Calculated properties

Li2Pd2Al (I4/mmm, #139) by PBEsol => net magnetic moment 0.00 μB/atom
NaOH·H2O (Pca2_1, #29) by r²SCAN+rVV10 => net magnetic moment 0.00 μB/atom
Ba3Ga3Ge2NbO14 (P321, #150) by PBEsol => net magnetic moment 0.00 μB/atom
Cs2MgGeTe2S2 (P-42_1m, #113) by HSEsol => net magnetic moment 0.00 μB/atom
Ti3VC3N (I4_132, #214) by r²SCAN => net magnetic moment 0.00 μB/atom
Zr2CuAs (P2_1/m, #11) by r²SCAN => net magnetic moment 0.00 μB/atom
LaSn (Cmcm, #63) by r²SCAN (remark: the magnetic order is undecided) => net magnetic moment 0.06 μB/atom
Mg6Pd (Cmcm, #63) by r²SCAN => net magnetic moment 0.00 μB/atom